Simulation summary

At the DFT (r2SCAN) level, Nb₄GaSiC₂ (P6̄m2) shows an elastic modulus c11 of 300 GPa, an elastic modulus c12 of 114 GPa, an elastic modulus c13 of 172 GPa, an elastic modulus c33 of 291 GPa and an elastic modulus c44 of 165 GPa.
At the DFT (r2SCAN) level, Sc₆CuAu₅ (Cmmm) shows an elastic modulus c11 of 175 GPa, an elastic modulus c12 of 76.8 GPa, an elastic modulus c13 of 94.9 GPa, an elastic modulus c22 of 154 GPa, an elastic modulus c23 of 86.6 GPa and an elastic modulus c33 of 151 GPa.
At the r²SCAN+rVV10 level, CuS₂O₅ (C2/c) shows an elastic modulus c46 of -5.5 GPa.
According to DFT (r2SCAN), AgSiTeO6 (C2/c) has an elastic modulus c44 of 36.4 GPa, an elastic modulus c55 of 25.7 GPa, an elastic modulus c66 of 82.0 GPa, an elastic modulus c15 of 2.5 GPa, an elastic modulus c25 of 0.9 GPa and an elastic modulus c35 of 8.4 GPa.
According to DFT (r2SCAN), Nb₅As₃ (Pnma) has an elastic modulus c44 of 112 GPa, an elastic modulus c55 of 74.7 GPa and an elastic modulus c66 of 111 GPa.
At the DFT (r2SCAN) level, Ag₃CrO₆ (Cmc2₁) shows an elastic modulus c11 of 102 GPa, an elastic modulus c12 of 46.7 GPa, an elastic modulus c13 of 35.0 GPa, an elastic modulus c22 of 61.4 GPa, an elastic modulus c23 of 27.4 GPa and an elastic modulus c33 of 94.7 GPa.
At the DFT (r2SCAN) level, post-perovskite NaIrO₃ shows an elastic modulus c44 of 29.4 GPa, an elastic modulus c55 of 51.8 GPa and an elastic modulus c66 of 37.8 GPa.
According to DFT (r2SCAN), CuP4O11 (P-1) has an elastic modulus c44 of 30.8 GPa, an elastic modulus c55 of 27.9 GPa, an elastic modulus c66 of 18.9 GPa, an elastic modulus c14 of -1.4 GPa, an elastic modulus c15 of -2.6 GPa and an elastic modulus c16 of -1.5 GPa.